Computed values

crystal; symmetry; case; theory; result
Ga3PAs2; Cm, No. 8; -; PBEsol; "lattice parameter along the a axis 20.52 angstrom; b-axis lattice constant 3.950 angstrom; lattice constant c 6.845 angstrom"
ordered Sc0.5In0.5N; P4/mmm, No. 123; -; PBEsol; "lattice parameter along the a axis 3.220 angstrom; lattice constant c 4.607 angstrom; ρ_calc 6.529 g/cc; mean NN distance 2.277 angstrom; shortest nearest-neighbor distance 2.277 angstrom"
ordered Hf0.25Zr0.5Ti0.25N; Cmmm, No. 65; -; PBE; "lattice parameter along the a axis 6.367 angstrom; b-axis lattice constant 9.030 angstrom; lattice constant c 3.202 angstrom"
Sn3HfO8; Pmmm, No. 47; Zr incorporated on the Sn sublattice (Zr_Sn) (site 2 of 3), 1 out of 6; r2SCAN; "lattice parameter along the a axis 3.212 angstrom; b-axis lattice constant 6.783 angstrom; lattice constant c 6.789 angstrom; average bond length at the dopant site (6 nearest neighbors) 2.099 angstrom; change in average atomic volume 0.823 %"
PtPdSrAs2; Cmme, No. 67; Zn incorporated on the Pt sublattice (Zn_Pt), 1 out of 6; PBEsol; "lattice parameter along the a axis 6.260 angstrom; b-axis lattice constant 6.284 angstrom; lattice constant c 9.953 angstrom; average bond length at the dopant site (5 nearest neighbors) 2.547 angstrom; change in average atomic volume 0.145 %"
ZrTe2; -; 2D sheet; PBEsol; "lattice parameter along the a axis 3.887 angstrom; mean NN distance 2.877 angstrom; thickness excluding van der Waals radii 3.599 angstrom; mean interatomic distance between tellurium and its 3 nearest neighbouring atoms 2.877 angstrom"
ordered Cd0.5Zn0.5Te; R3m, No. 160; Ag incorporated on the Zn sublattice (Ag_Zn), 1 out of 7; PBE; "lattice parameter along the a axis 4.525 angstrom; lattice constant c 22.30 angstrom; average bond length at the dopant site (4 nearest neighbors) 2.805 angstrom; change in average atomic volume 0.293 %"
zincblende GaAs; -; Sb incorporated on the As sublattice (Sb_As), 1 out of 16; PBE; "lattice parameter along the a axis 5.795 angstrom; average bond length at the dopant site (4 nearest neighbors) 2.631 angstrom; change in average atomic volume 1.445 %"